Calculated properties

We ran r2SCAN ΔSCF on r2SCAN+rVV10 geometries on a Si atom (bonded to N and 3 C) of intact adsorbed SiMe3(NMe2) on bare non-crystalline InGaZnO4 (surface concentration Γ = 0.86 nm⁻²) (remark: not checked against measurements; one small patch, and a learned potential made the glass) and found that its Si 2p3/2 core-level shift relative to Si bonded to N and 3 C in gas-phase SiMe3(NMe2) is 0.89 eV, its initial-state part of the Si 2p3/2 shift (relative to Si bonded to N and 3 C in gaseous SiMe3(NMe2)) is 1.88 eV and its final-state (screening) part of the Si 2p3/2 shift (relative to Si bonded to N and 3 C in gaseous SiMe3(NMe2)) is -0.99 eV.

When LaRe2Si2 (Imma) (r2SCAN structure, axes a < b < c) is calculated with r2SCAN meta-GGA, the Fermi velocity averaged over the Fermi surface is 4.14 ×10⁵ m/s.